DFT results

a 4H-SiC crystal grown in hydrogen (10^−1 bar, 1700 °C, anion share 0.9) with Al incorporated at 10^18.8 cm⁻³ was studied in VASP (PBEsol with hybrid band edges) (remark: hydrogen from H2 or its compound with the anion, whichever gives it the lower chemical potential), where its base-10 logarithm of the hole concentration per cm³ equals 16.47, its base-10 logarithm of the compensating charge per cubic centimeter equals 15.06, its log₁₀(solubility/cm⁻³) equals 19.62 and its supersaturation Δμ equals -0.565 eV. a solid solution of 25 mol% ZnTe in CdTe, As-doped at a level of 10^17.4 cm⁻³, after growth at 420 °C with anion share 0.2 was studied in our DFT code (r2SCAN), where its base-10 logarithm of the hole concentration per cm³ equals 17.33 and its supersaturation Δμ equals -0.453 eV. a solid solution of 10 mol% WS₂ in WSe₂, Nb-doped at a level of 10^19.42 cm⁻³, after growth at 1025 °C with anion share 0.7 was studied in VASP (PBEsol), where its base-10 logarithm of the hole concentration per cm³ equals 19.14, its log₁₀(solubility/cm⁻³) equals 21.16 and its supersaturation Δμ equals -0.960 eV. Na-doped SnSe (10^17 cm⁻³) grown at 500 °C with an anion share of 1 was studied in VASP (PBEsol with hybrid band edges), where its base-10 logarithm of the hole concentration per cm³ equals 19.00, its log₁₀(solubility/cm⁻³) equals 20.05 and its supersaturation Δμ equals -0.641 eV. Mg-doped GaAs (10^17.8 cm⁻³) grown at 1000 °C with an anion share of 0.6 was studied in VASP (PBEsol), where its base-10 logarithm of the hole concentration per cm³ equals 17.75, its acceptor ionization energy E_A equals 0.0202 eV, its log₁₀(solubility/cm⁻³) equals 19.99 and its supersaturation Δμ equals -0.825 eV. Zn-doped AlSb (10^17.55 cm⁻³) grown at 400 °C with an anion share of 0.3 was studied in our DFT code (r2SCAN), where its base-10 logarithm of the hole concentration per cm³ equals 17.48, its acceptor ionization energy E_A equals 0.0334 eV and its supersaturation Δμ equals -0.492 eV. Within VASP (PBEsol), GaAs, doped with 10^18.5 cm⁻³ Zn, grown at 700 °C with anion share 0.2 and 10^−2 bar of hydrogen, annealed at 500 °C is found to have a base-10 logarithm of the hole concentration per cm³ of 18.50, an acceptor ionization energy E_A of 0.0212 eV and a supersaturation Δμ of -0.616 eV. a solid solution of 45 mol% GaP in GaAs, Mg-doped at a level of 10^17.8 cm⁻³, after growth at 1000 °C with anion share 0.9 was studied in VASP (PBEsol), where its base-10 logarithm of the hole concentration per cm³ equals 17.69, its acceptor ionization energy E_A equals 0.0288 eV, its log₁₀(solubility/cm⁻³) equals 19.52 and its supersaturation Δμ equals -0.540 eV.